DFT results

BaSrSi2N4 [Pbcm] / r2SCAN+rVV10 / net magnetization: 0.00 μB per atom
ZnBe₃Te₄ [No. 121] / r2SCAN+rVV10 / net magnetization: 0.00 μB per atom
LiCa₃GaAs₂S₂ [No. 10] / DFT-r2SCAN / net magnetization: 0.00 μB per atom
Ra₇H₁₂Cl₂ [No. 174] / DFT-r2SCAN / net magnetization: 0.00 μB per atom
Si₂As₄Se [No. 62] / HSE06+D3 / net magnetization: 0.00 μB per atom
FeAl₅B₃As₈O₃₂(AsO₄) [No. 5] / r2SCAN+U (remark: the magnetic order is undecided) / net magnetization: 0.09 μB per atom
Ti₇Ge₁₆O₄₅(TeO₃) [No. 1] / DFT-HSE06 / net magnetization: 0.00 μB per atom
Li2Zr3Sn3N [P63/mcm] / DFT-PBEsol / net magnetization: 0.00 μB per atom
CuTe (copper monotelluride) [No. 156] / r2SCAN+D4 / net magnetization: 0.00 μB per atom
TiMo₃Te₈ [No. 164] / r2SCAN+D4 / net magnetization: 0.00 μB per atom
CuTiRuO₆ [No. 33] / DFT-r2SCAN / net magnetization: 0.11 μB per atom
V₃Ni₄ [No. 139] / DFT-r2SCAN (remark: the magnetic order is undecided) / net magnetization: 0.08 μB per atom
orthorhombic potassium niobate / DFT-r2SCAN / net magnetization: 0.00 μB per atom
TaC (tantalum carbide) [No. 194] / DFT-PBEsol / net magnetization: 0.00 μB per atom
ordered Sc₀.₂Al₀.₈N [No. 160] / DFT-r2SCAN / net magnetization: 0.00 μB per atom
Sr₄Bi₂O [No. 14] / DFT-r2SCAN / net magnetization: 0.00 μB per atom
Cs₂CaSiO₄ [No. 82] / DFT-r2SCAN / net magnetization: 0.00 μB per atom
Ba₆BiAl(BO₃)₆ [No. 164] / r2SCAN+rVV10 / net magnetization: 0.00 μB per atom
ordered Cd₀.₂Zn₀.₈Te [No. 160] / r2SCAN+rVV10 / net magnetization: 0.00 μB per atom
Sr₇BePt₈F₄₈ [No. 148] / r2SCAN0 / net magnetization: 0.00 μB per atom
PuNi3-type YIr₃ / DFT-r2SCAN / net magnetization: 0.00 μB per atom
CuSbTe [C2/m] / vdW-DF3-opt2 / net magnetization: 0.00 μB per atom
Pt2Ge3 [Pnma] / DFT-r2SCAN / net magnetization: 0.00 μB per atom
CaPd₉Hg₂ [No. 139] / DFT-r2SCAN / net magnetization: 0.00 μB per atom